r²SCAN gives calcium titanium oxide (CaTi3O7) (Pnma) a square root of the a-axis mean-square displacement of O at 298 K of 0.104 Å, a √⟨u_b²⟩ of O at 298 K of 0.093 Å and a √⟨u_c²⟩ of O at 298 K of 0.096 Å.

r²SCAN gives As2CaO8Zr (I-4m2) a √⟨u_c²⟩ of O at 298 K of 0.076 Å and a root-mean-square displacement of oxygen perpendicular to the c axis at 298 K of 0.097 Å.

r2SCAN+U gives barium cobalt ruthenium oxide (Ba3CoRu2O9) (P-3m1) a √⟨u_c²⟩ of Ba at 298 K of 0.072 Å, a root-mean-square displacement of barium perpendicular to the c axis at 298 K of 0.073 Å, a √⟨u_c²⟩ of Co at 298 K of 0.068 Å, a root-mean-square displacement of cobalt perpendicular to the c axis at 298 K of 0.069 Å, a √⟨u_c²⟩ of Ru at 298 K of 0.052 Å and a root-mean-square displacement of ruthenium perpendicular to the c axis at 298 K of 0.053 Å.

r²SCAN predicts that Ca2Sn (Pnma) has a square root of the a-axis mean-square displacement of Ca at 298 K of 0.134 Å, a √⟨u_b²⟩ of Ca at 298 K of 0.125 Å, a √⟨u_c²⟩ of Ca at 298 K of 0.119 Å, a square root of the a-axis mean-square displacement of Sn at 298 K of 0.128 Å, a √⟨u_b²⟩ of Sn at 298 K of 0.106 Å and a √⟨u_c²⟩ of Sn at 298 K of 0.107 Å.

r2SCAN+rVV10 predicts that BaCu2SnSe4 (Ama2) has a square root of the a-axis mean-square displacement of Ba at 298 K of 0.110 Å, a √⟨u_b²⟩ of Ba at 298 K of 0.104 Å, a √⟨u_c²⟩ of Ba at 298 K of 0.126 Å, a square root of the a-axis mean-square displacement of Cu at 298 K of 0.130 Å, a √⟨u_b²⟩ of Cu at 298 K of 0.142 Å and a √⟨u_c²⟩ of Cu at 298 K of 0.134 Å.

r2SCAN+U gives magnesium manganese oxide (MgMnO2) (R-3m) a √⟨u_c²⟩ of Mg at 298 K of 0.068 Å, a root-mean-square displacement of magnesium perpendicular to the c axis at 298 K of 0.068 Å, a √⟨u_c²⟩ of Mn at 298 K of 0.070 Å, a root-mean-square displacement of manganese perpendicular to the c axis at 298 K of 0.072 Å, a √⟨u_c²⟩ of O at 298 K of 0.070 Å and a root-mean-square displacement of oxygen perpendicular to the c axis at 298 K of 0.070 Å.

r²SCAN predicts that NiAs-type titanium arsenide (P63/mmc) has a √⟨u_c²⟩ of Ti at 298 K of 0.066 Å, a root-mean-square displacement of titanium perpendicular to the c axis at 298 K of 0.079 Å, a √⟨u_c²⟩ of As at 298 K of 0.069 Å and a root-mean-square displacement of arsenic perpendicular to the c axis at 298 K of 0.068 Å.

r²SCAN gives Mg2ZnSe2S (Cmc21) a square root of the a-axis mean-square displacement of Mg at 298 K of 0.114 Å, a √⟨u_b²⟩ of Mg at 298 K of 0.116 Å, a √⟨u_c²⟩ of Mg at 298 K of 0.125 Å, a square root of the a-axis mean-square displacement of Zn at 298 K of 0.117 Å, a √⟨u_b²⟩ of Zn at 298 K of 0.112 Å and a √⟨u_c²⟩ of Zn at 298 K of 0.115 Å.

r²SCAN gives CoGe2 (I4/mcm) a √⟨u_c²⟩ of Co at 298 K of 0.068 Å, a root-mean-square displacement of cobalt perpendicular to the c axis at 298 K of 0.094 Å, a √⟨u_c²⟩ of Ge at 298 K of 0.087 Å and a root-mean-square displacement of germanium perpendicular to the c axis at 298 K of 0.072 Å.

r2SCAN+U predicts that MgFeGeO4 (Imma) has a square root of the a-axis mean-square displacement of Ge at 298 K of 0.056 Å, a √⟨u_b²⟩ of Ge at 298 K of 0.056 Å, a √⟨u_c²⟩ of Ge at 298 K of 0.056 Å, a square root of the a-axis mean-square displacement of O at 298 K of 0.070 Å, a √⟨u_b²⟩ of O at 298 K of 0.070 Å and a √⟨u_c²⟩ of O at 298 K of 0.070 Å.

r²SCAN predicts that Mg2VSbO6 (R3) has a √⟨u_c²⟩ of Mg at 298 K of 0.075 Å, a root-mean-square displacement of magnesium perpendicular to the c axis at 298 K of 0.068 Å, a √⟨u_c²⟩ of V at 298 K of 0.059 Å, a root-mean-square displacement of vanadium perpendicular to the c axis at 298 K of 0.056 Å, a √⟨u_c²⟩ of Sb at 298 K of 0.052 Å and a root-mean-square displacement of antimony perpendicular to the c axis at 298 K of 0.051 Å.

r2SCAN+rVV10 predicts that C4H8Cl2CoO2 (C2/c) has a square root of the a-axis mean-square displacement of Co at 298 K of 0.128 Å, a √⟨u_b²⟩ of Co at 298 K of 0.106 Å, a √⟨u_c²⟩ of Co at 298 K of 0.123 Å, a square root of the a-axis mean-square displacement of H at 298 K of 0.186 Å, a √⟨u_b²⟩ of H at 298 K of 0.195 Å and a √⟨u_c²⟩ of H at 298 K of 0.210 Å.